Simulation summary

BaAg₂SnSeS₃ in P1, No. 1, La at the Ba position
functional: r²SCAN+rVV10 with HSE06 band edges
remark: further charges may be stable
charge-state transition level (−1/+1) referenced to the VBM: 0.81 eV
charge-state transition level (−1/+1) under the CBM: 0.40 eV

Mg2GeO4 in Pnma, Cl on O's site, site 8d at 0.16 0.52 0.27
functional: hybrid DFT (HSE06)
charge-state transition level (−1/+1) referenced to the VBM: 4.52 eV
charge-state transition level (−1/+1) under the CBM: 0.96 eV

SrSnV₂O₈ in C2/c, No. 15, antisite Sn on the vanadium sublattice
functional: hybrid DFT (HSE06)
charge-state transition level (−1/0) referenced to the VBM: 1.77 eV
charge-state transition level (−1/0) under the CBM: 3.08 eV

bixbyite In₂O₃ in Ia3̄, No. 206, complex of Mo at the In position and Zn at the In position
functional: DFT (r2SCAN)
remark: at or just beyond a band edge in HSE06
charge-state transition level (0/+1) referenced to the VBM: 2.16 eV